## As substituting for Si at the coincidence interface of B20 CoSi(001) with Ti(0001), substituting on the most open Si site, one solute atom per 1.15 nm², matched at 6:15 surface cells, rotated by 0°, Ti strained by 3.4% and -0.5%
r2SCAN results
remark: not checked against measurements; an idealized interface, with no sites tried inside the Ti; the partner has distorted; r2SCAN probably overstates its magnetism; a lower structure may exist; a lower, rearranged form isn't counted; may not be fully relaxed; the host has moments that may be an artifact; the interface was relaxed in a higher electronic state
E$_{seg}$ relative to a substitutional site in bulk CoSi (negative if bound): -1.00 eV

## P in place of Si at the B20 CoSi(001) ∥ O-terminated α-quartz SiO$_2$(0001) coincidence interface, one solute atom per 1.54 nm², matched at 8:7 surface cells, rotated by 0°, SiO2 strained by 2.9% and 1.8%
PBEsol results
remark: not checked against measurements; an idealized interface, with no sites tried inside the SiO2; the partner has distorted; the host has moments that may be an artifact; the interface was relaxed in a higher electronic state
solute binding energy at the most stable site relative to a substitutional site in bulk CoSi, negative if bound: -0.46 eV